Simulation summary

In_2 cluster adsorbed on the α-cristobalite SiO$_2$(101) surface at a coverage of 4.9 single silanols/nm², lowest form found, unreacted with the surface
functional: HSE06+D3(BJ)//r2SCAN+rVV10
remark: the same calculation in r2SCAN+rVV10 missed its lab check
binding energy per atom against isolated adatoms (positive if bound): 0.38 eV
energy to detach one atom as an isolated adatom: 0.76 eV
binding energy per atom against free atoms (positive if bound): 1.14 eV

Au_6 on clean MgO(100), lowest form found, unreacted with the surface
functional: rev-vdW-DF2
remark: the same calculation in r2SCAN+rVV10 missed its lab check; a larger cell may hold a lower, longer shape
binding energy per atom against isolated adatoms (positive if bound): 1.25 eV
energy per atom relative to the bulk metal: 1.04 eV
binding energy per atom against free atoms (positive if bound): 2.33 eV
energy to split into adsorbed clusters of 4 and 2 atoms: 1.14 eV
energy to split into adsorbed clusters of 3 and 3 atoms: 2.46 eV

Pt_2 on clean TiN(100), lowest form found, unreacted with the surface
functional: r2SCAN+rVV10
remark: this method missed its lab check
binding energy per atom against isolated adatoms (positive if bound): 0.32 eV
energy to detach one atom as an isolated adatom: 0.65 eV
energy per atom relative to the bulk metal: 1.49 eV
binding energy per atom against free atoms (positive if bound): 4.62 eV

α-MoO$_3$(010)-supported Ir_6 cluster (bare support), lowest form found, unreacted with the surface
functional: HSE06+D3(BJ)//r2SCAN+rVV10
remark: the same calculation in r2SCAN+rVV10 missed its lab check; the program warned about an electronic state; the flat form isn't level
binding energy per atom against isolated adatoms (positive if bound): 0.54 eV
binding energy per atom against free atoms (positive if bound): 4.42 eV

Cu_5 cluster on the clean m-HfO$_2$($\bar{1}$11) surface, lowest form found, unreacted with the surface
functional: r2SCAN+rVV10
remark: this method missed its lab check
binding energy per atom against isolated adatoms (positive if bound): 1.14 eV
energy to detach one atom as an isolated adatom: 1.51 eV
energy per atom relative to the bulk metal: 1.33 eV
binding energy per atom against free atoms (positive if bound): 2.81 eV
energy to split into adsorbed clusters of 3 and 2 atoms: 1.55 eV

α-Al$_2$O$_3$(0001)-supported Pt_5 cluster (bare support), lowest form found, unreacted with the surface
functional: rev-vdW-DF2
remark: the same calculation in r2SCAN+rVV10 missed its lab check
binding energy per atom against isolated adatoms (positive if bound): 1.68 eV
energy to detach one atom as an isolated adatom: 1.89 eV
energy per atom relative to the bulk metal: 1.79 eV
energy to split into adsorbed clusters of 3 and 2 atoms: 2.59 eV

3-atom Ta cluster on bare NiSi(010), in the setting Pnma, whose b is the shortest axis, lowest form found, including any reaction with the surface
functional: r2SCAN+rVV10
remark: this method missed its lab check; may include a change of the surface itself; it reacts with the surface, and a lower structure may well be missing; the thin slab distorts; the surface is metastable, as it has a lower form
binding energy per atom against isolated adatoms (positive if bound): 0.42 eV
energy per atom relative to the bulk metal: 0.10 eV
binding energy per atom against free atoms (positive if bound): 8.21 eV

supported Co_5 cluster on a single layer of WSe$_2$, lowest form found, unreacted with the surface
functional: DFT (PBEsol)
remark: the same calculation in r2SCAN+rVV10 missed its lab check; rests on an intact structure that is metastable against reacting with the surface
binding energy per atom against isolated adatoms (positive if bound): 0.73 eV
energy to detach one atom as an isolated adatom: 0.80 eV
energy per atom relative to the bulk metal: 2.39 eV
binding energy per atom against free atoms (positive if bound): 3.43 eV
energy to split into adsorbed clusters of 3 and 2 atoms: 1.49 eV